First-principles data

We ran r2SCAN meta-GGA on Sr2Sn2V4WMoO22 [P1] and found that its formation energy is -2.5 eV per atom.
We ran r2SCAN meta-GGA on LaPd [Pm-3m] and found that its bulk modulus is 74 GPa.
When Mg2Ni9Ge7 [P-3m1] is calculated with DFT (PBEsol), the shear modulus is 63 GPa and the Young's modulus is 163 GPa.
We ran r²SCAN+rVV10 on the (103) surface of Pt3Zn2Ga [P4/mmm] and found that its surface energy is 1.5 J/m².
We ran linear response in r²SCAN on Pd5BH4 [C2/m] and found that its electron-phonon coupling λ is 0.49.
We ran r2SCAN meta-GGA on ScCuZnAsP [P3m1] and found that its shear modulus is 53 GPa and its Young's modulus is 134 GPa.
When Cd4Te3S [R3m] is calculated with r2SCAN meta-GGA, the magnetic moment is 0.0 μB per atom.
When Lu2Au3Al5 [Cmc21] is calculated with r2SCAN meta-GGA, the density is 9.72 g/cm³, the energy above competing phases is 5 meV/atom, the cohesive energy is 4.37 eV/atom and the states at Fermi level is 0.25 per eV per atom.